Simulation summary

With DFT-LDA, we obtain for tetragonal LaScAl2O6 (space group I-42m, tetragonal) (remark: doubtful: it includes the strain energy of another functional's geometry) a formation enthalpy of -3.5 eV atom⁻¹.